Simulation summary

According to LAK on r²SCAN+rVV10 geometries, hexagonal 2H-MoS$_2$ (P63/mmc) with Mo sites 2% occupied by V (3.7×10²⁰ dopants/cm³) (layered bulk crystal, periodic neutral dopants, pristine r2SCAN+rVV10 cell, no SOC) (remark: not checked against measurements) has a change in VBM energy due to doping, with the host atom cores as reference of 0.053 eV, an unfolded weight at the valence band edge E$_v$ of 97 %, a fraction of the valence band edge state on vanadium of 3.6 %, an energy shift of the bottom of the conduction band on doping, with the cores of the host atoms lined up of 0.021 eV, a spectral weight retained by the conduction band edge of 99 % and a V-projected weight of the conduction-band edge of 0.9 %.
At the LC-ωPBE level, a Si dangling bond (backed by two Si and one O) near the interface of Al2O3 on Si(001) (0.6 Å into the Si from interface 2, the lower (001) face of Si against Al2O3, total charge 0, reaction: Si• + H2O → Si-OH + H) (remark: one path at one site in one model; a route with other bond changes is lower; the released atom ends up bonded, not free; an end point may not be fully relaxed; not checked against measurements) shows a ΔE$_{TS}$ vs. DB⁰ + H$_2$O(g) of 0.90 eV.
At the ωB97M-V//ωB97X-D3(BJ) level, gaseous Rh(hfac)(CO) (name: carbonyl(hexafluoroacetylacetonato)rhodium) shows a Rh 4d character of the excess-electron orbital in the relaxed anion of 81 %, a Rh 5s character of the excess-electron orbital in the relaxed anion of 16 % and a root-mean-square radius of the excess electron's orbital at the optimized anion geometry of 1.2 Å.
At the r²SCAN molecular dynamics level, the recoil ejection of Cl from the surface of β-Si3N4(0001) with 6.0 NH2 and 6.0 NH per nm², then modified (added HCl: 0.7 per nm²) (kick along the outward normal to the Cl atom, which has no covalent bonds to the surface and is outermost, 1.50 nm² cell at 0 K, one trajectory after a recoil of 5.736 eV) shows a largest force drawing Cl back toward the surface of 0.94 eV/Å, an outward normal displacement of Cl at peak force of 1.21 Å, a zenith angle of the direction of travel as the ejected Cl clears the surface of 4 degrees, an in-plane E$_k$ of the Cl recoil as it escapes the surface of 0.02 eV, a slab kinetic energy at the moment of Cl escape of 0.24 eV and a max atomic displacement (slab atoms, at the time of Cl escape) of 0.80 Å.
According to one-shot HSE06 on r²SCAN+rVV10 orbitals and geometries, an unsupported 5-cation-layer (101) slab cleaved from ferroelectric o-HfO$_2$ (Pca21) (polar axis: c, adsorbates: none) (remark: not checked against measurements; it may have no barrier to the lower form; only metastable; the k-mesh can miss a band edge) has an ionization energy at the positive polar face of 6.16 eV, an ionization potential of the negatively polarized surface of 7.36 eV, a P+ surface electron affinity of 1.55 eV, an EA (negative polar face) of 2.75 eV and a calculated band-gap energy (counting any surface states) of 4.61 eV.
According to rev-vdW-DF2, an isolated Cu adatom on Cl-covered Si(111) (Cl bound 1:1 to the top-layer Si atoms) (remark: the same calculation in r2SCAN+rVV10 missed its lab check on barriers) has an activation energy for adatom hopping along the easiest direction of 0.108 eV.
At the ωB97M-V/SMD//B3LYP-D4 with no outer waters level, [TiOF$_3$(OH)]²⁻ dissolved in water (distorted square-based pyramidal, singlet spin state) shows a Ti charge in Knizia's intrinsic atomic orbital scheme of 1.48 e, an IAO charge per coordinated F (avg.) of -0.66 e, a q$_{IAO}$(OH ligand) of -0.61 e, an O(oxo) IAO charge of -0.88 e and a maximum hydrogen IAO charge of 0.373 e.
According to PBEsol, O at the Σ13 (31-40)[0001] symmetric tilt grain boundary in hcp Ru (one solute atom per 0.83 nm²) (remark: only its sign in r2SCAN was checked against measurements) has a solute-induced change in the work of separation per solute atom in the Rice-Wang model, lowest-energy site on either fracture surface (negative = embrittling) of -2.38 eV.
According to a collision-limit estimate on ωB97M-V//PBE0-D3(BJ), the gas-phase reaction SnMe3(OMe) → SnMe2(OMe) + Me (remark: not checked against measurements) has a log₁₀ of the upper-bound high-pressure-limit rate coefficient in s⁻¹ at 200 °C of -13.4, a log₁₀ of the upper-bound high-pressure-limit rate coefficient in s⁻¹ at 300 °C of -7.8 and a log₁₀ of the upper-bound high-pressure-limit rate coefficient in s⁻¹ at 400 °C of -3.9.
At the r2SCAN level, monoclinic (P21/c) ZrO2 with Al on 12.5% of the cation sites and Ta on 12.5% of the cation sites (stress-free, one quasi-random Zr24Al4Ta4O64 cell) (remark: not checked against measurements) shows a mean high-frequency relative permittivity of 4.78.
According to PBE0-D3(BJ), the gas-phase reaction Si(nPr)(NMe2)3 → SiH(NMe2)3 + propene (remark: not checked against measurements) has an enthalpy of activation at 298 K (one step) of 330.5 kJ mol⁻¹ and a ΔS‡ (298 K, 1 bar), one step of -21 J/(mol K).
At the r2SCAN level, an O atom (bonded to 2 In and 1 Ga; 2.85 Å from the defect) at interstitial H (charge +1; as a hydroxyl; nearest metals In at 2.8 Å, Ga at 2.9 Å, In at 2.9 Å, In at 3.1 Å and In at 3.1 Å) in amorphous InGaO_x (In/Ga = 3/1) (remark: such values missed their lab check; a learned potential made the glass; includes a lasting rearrangement of the glass) shows a ¹⁷O quadrupolar coupling constant C_Q of 5.19 MHz and an asymmetry η$_Q$ of the quadrupole coupling tensor of 0.28.